First-principles data

VNbHf4Ge4 (P4/m, tetragonal); PET-OMat-S (machine-learned potential); incompressibility: 148 GPa
Al2Ga2In3As7 (P1, triclinic), neutral In_Ga center (site 2 of 2), 28-atom cell; DFT-r2SCAN; avg. 1NN radial relaxation around the defect (+ outward, − inward): 0.135 Å; maximum atomic displacement in the host lattice: 0.156 Å
SrP4 (P-1, triclinic); DFT-HSE06; calculated largest energy gap near the Fermi level: 0.904 eV; calculated energy gap between occupied and unoccupied states: 0.904 eV
PtCo4Mo (F-43m, cubic); DFT-r2SCAN (remark: doubtful); lattice parameter a: 6.650 Å
Hg7Se2Te5 (Cm); PET-OMAD-S (machine-learned potential); incompressibility: 42 GPa
InNaSi2O6 clinopyroxene; DFT-HSE06; calculated smallest direct gap: 5.700 eV
Ir3Ba2O8 (110) (C2/m, monoclinic), 16.7 Å film; SG4; N(E) within ~0.2 eV of EF: 0.546 states/eV per atom
VMoC2 (10-10) (P-3m1, trigonal), 9.9 Å film; DFT (LDA); specific surface energy: 2.40 J/m^2